Calculated properties

Within HSE06 hybrid DFT, the (11-20) surface of MgZnS2 (P3m1) (9.7 Å film) is found to have an average nearest-neighbor distance of 2.334 Å, a slab thickness between the outermost nuclei of 8.190 Å and a shortest interatomic distance of 2.250 Å.